4H-carborundum, nearest-neighbor Mg_Si–Cᵢ pair, 4H host, nearly Cs-symmetric S = 1/2 center at the silicon k site, net charge +1 | r²SCAN on HSE06 geometries | total spin-up minus spin-down population of the C atoms: 0.80 electrons | total spin-up minus spin-down population of the Mg atoms: 0.02 electrons | total spin-up minus spin-down population of the Si atoms: 0.18 electrons